According to r²SCAN+rVV10 with HSE06 band edges, Pt(110)/HfSiO4(101), coincidence cell 2 (remark: this method failed a lab check: a barrier's change between two metals on one substrate) has a Schottky barrier to the conduction band of 4.45 eV and a Schottky barrier to the valence band of 2.84 eV. According to r²SCAN+rVV10 with HSE06 band edges, Hf(0001)/Li3P(10-10), coincidence cell 2 (remark: this method failed a lab check: a barrier's change between two metals on one substrate) has a Schottky barrier to the conduction band of -0.184 eV and a Schottky barrier to the valence band of 1.47 eV. At the r²SCAN+rVV10 with HSE06 band edges level, TiB2(10-12)/SnO2(100) (remark: this method failed a lab check: a barrier's change between two metals on one substrate) shows a Schottky barrier to the conduction band of -0.346 eV and a Schottky barrier to the valence band of 3.20 eV. At the r²SCAN+rVV10 with HSE06 band edges level, P21/m Ir4Si5(100) on R-3m RbSmO2(0001) (remark: this method failed a lab check: a barrier's change between two metals on one substrate; 4f levels left out) shows a Schottky barrier to the conduction band of 4.19 eV and a Schottky barrier to the valence band of 0.690 eV. According to r²SCAN+rVV10 with HSE06 band edges, NiSb(10-10)/Ta3N5(001) (remark: this method failed a lab check: a barrier's change between two metals on one substrate) has a Schottky barrier to the conduction band of 0.391 eV and a Schottky barrier to the valence band of 1.84 eV. At the r²SCAN+rVV10 with HSE06 band edges level, NiSi(001)/CdF2(111), coincidence cell 2 (remark: this method failed a lab check: a barrier's change between two metals on one substrate) shows a Schottky barrier to the conduction band of 0.401 eV and a Schottky barrier to the valence band of 4.82 eV. At the r²SCAN+rVV10 with HSE06 band edges level, Pm(0001)/MgAl2Se4(0001) (remark: this method failed a lab check: a barrier's change between two metals on one substrate; 4f levels left out) shows a Schottky barrier to the conduction band of 0.0760 eV and a Schottky barrier to the valence band of 1.88 eV. At the r²SCAN+rVV10 with HSE06 band edges level, Ti(10-10)/SrCu2O2(100) (remark: this method failed a lab check: a barrier's change between two metals on one substrate) shows a Schottky barrier to the conduction band of 0.944 eV and a Schottky barrier to the valence band of 2.15 eV. At the r²SCAN+rVV10 with HSE06 band edges level, TaO2(110)/hexagonal CdS(11-20), coincidence cell 2 (remark: this method failed a lab check: a barrier's change between two metals on one substrate) shows a Schottky barrier to the conduction band of 0.384 eV and a Schottky barrier to the valence band of 1.81 eV. At the r²SCAN+rVV10 with HSE06 band edges level, Al(110)/hexagonal Si3N4(10-10), coincidence cell 2 (remark: this method failed a lab check: a barrier's change between two metals on one substrate) shows a Schottky barrier to the conduction band of 2.73 eV and a Schottky barrier to the valence band of 3.06 eV. According to r²SCAN+rVV10 with HSE06 band edges, Fd-3m NdPt2(100) on Pnma SrSnO3(010) (remark: this method failed a lab check: a barrier's change between two metals on one substrate; 4f levels left out) has a Schottky barrier to the conduction band of -0.0173 eV and a Schottky barrier to the valence band of 3.59 eV. According to r²SCAN+rVV10 with HSE06 band edges, Au(111)/CaI2(0001) (remark: this method failed a lab check: a barrier's change between two metals on one substrate) has a Schottky barrier to the conduction band of 1.87 eV and a Schottky barrier to the valence band of 2.41 eV.